Calculated properties

Formula; Space group; Case; Functional; Remark; Result
Al3Sc (scandium trialuminide); Pm-3m; randomly located oxygen interstitial defects (O_i), defect-to-lattice-site ratio 2.9:100; LDA on PBEsol geometries; -; Fermi-level DOS per atom 0.34 states/(eV atom)
the gas-phase dissociation SbBr2(NH2)⁺ → SbBr2⁺ + NH2; -; -; ωB97M-V//ωB97X-D3(BJ); not checked against measurements; E_diss at 0 K 1.71 eV
β-Si3N4; P63/m; P on Si's site next to interstitial H, net spin 0 μB at charge +2 and 1 μB at charge +1, in a metastable form at charge +1; DD-r2SCAN; "one charge is never the lowest (negative U); the pair isn't bound at some charges; such values missed their lab check"; "vertical emission energy for radiative electron capture at charge state +2 1.07 eV; E_abs for electron photoemission to the conduction band from q = +1 (vertical) 4.28 eV; vertical PL energy, valence band hole captured by the defect at q = +1 2.67 eV; vertical optical ionization energy, hole to the valence band, initial charge state +2 5.88 eV"
Ta(NH2)I3 adsorbed on the N termination of epsilon-TaN(10-11); -; -; RPBE//rev-vdW-DF2; "the same calculation in rev-vdW-DF2 missed its lab check; some starts fell apart, so it may be short-lived"; formation energy ΔE_f with respect to solid tantalum and gaseous HI, NH3 and H2 -5.40 eV
SiI2⁻ + F dissociation channel of electron attachment to an isolated SiFI2 molecule; -; -; ωB97M-V//ωB97X-D3(BJ); not checked against measurements; E_th (thermochemical, 0 K) 2.89 eV
zircon-type hafnium orthosilicate; -; missing O atom, charge -1, spin 1/2, about Cs symmetry, nucleus: O with 1 Si at 1.63 Å and 2 Hf at 2.11 to 2.22 Å, 2.22 Å from the atom with the most spin; DD-PBE0 on HSE06 geometries; this charge is never the stable one; "isotropic hyperfine interaction with the oxygen-17 nucleus -11.3 MHz; anisotropic ¹⁷O hyperfine coupling constant b (A∥ = a + 2b) -2.46 MHz; ¹⁷O C_Q -3.41 MHz; net spin within the atom's Voronoi cell 0.061 electrons"
SiO2 on 4H-SiC(11-20); -; "C atom (bonded to 4 Si at 1.85 to 2.12 Å; 3.0 Å from the defect's centre; 5.2 Å into the 4H-SiC from the interface) at a C vacancy (charge -2; 3.8 Å into the 4H-SiC from the interface) in a stack"; HSE06 ΔSCF; "atoms' shifts narrowly missed their lab check; one small model of the interface"; C 1s CLS vs. the same atom with the defect absent -1.41 eV
amorphous indium-gallium oxide (1:2 In:Ga); -; O atom (bonded to 2 In and 2 Ga at 1.96 to 2.26 Å), defect-free, melt-quenched sample 1; r2SCAN with semicore states; "such values missed their lab check; a learned potential made the glass"; oxygen-17 quadrupolar coupling C_Q 1.19 MHz
the gas-phase dissociative ionization e⁻ + Ni(NH2) → Ni + NH2⁺ + 2 e⁻; -; -; ωB97M-V//ωB97X-D3(BJ); "not checked against measurements; the double hybrid and the other functionals disagree"; E_th (thermochemical, 0 K) 13.95 eV
SiGe (F-43m) with C on 3.12% of the Si sites (7.3×10²⁰ cm⁻³); -; ordered alloy, periodic array of neutral dopants, at the undoped r2SCAN lattice, no spin-orbit coupling; LAK on r2SCAN geometries; not checked against measurements; electron–dopant scattering potential (rms matrix element × cell volume) for states 0.57 Å⁻¹ apart and 0.04 eV from the band edge 6 eV Å³
SiH3(NMe2) adsorbed on diamond(100)-(2×1), with one H on each dimer atom; -; coverage 0.99 per nm², intact; r2SCAN+rVV10; -; "deformation energy of the surface 0.00 eV; adsorbate strain energy (distortion/interaction analysis) 0.00 eV; interaction energy of adsorbate and substrate frozen in their adsorbed geometries -0.41 eV; nonlocal dispersion contribution to the adsorption energy -0.30 eV"
electron-impact fragmentation of AuCl3 gas into the cation AuCl2⁺ and the atomic anion Cl⁻; -; -; B2GP-PLYP-D3(BJ)//ωB97X-D3(BJ); "not checked against measurements; a ground state's spin is unsure"; E_th (thermochemical, 0 K) 8.69 eV